Calculated properties

Hf substituting for one Al atom in the top layer of Al/Ir-terminated IrAl(110) was studied in BEEF-vdW on rescaled rev-vdW-DF2 geometries (remark: the same calculation in rev-vdW-DF2 missed its lab check on pure metals), where its substitutional energy of Hf at the Al site (μ_Hf and μ_Al from the pure solids) equals -0.33 eV and its energy of segregation from the corresponding site 4.4 Å deep to this site (negative if favorable) equals -0.65 eV.
an B atom occupying an Ta site in amorphous Ta4N5 (average over sites) was studied in r²SCAN (remark: not checked against measurements; a learned potential made the glass), where its substitution energy with bulk B and bulk Ta as reference states equals 1.31 eV.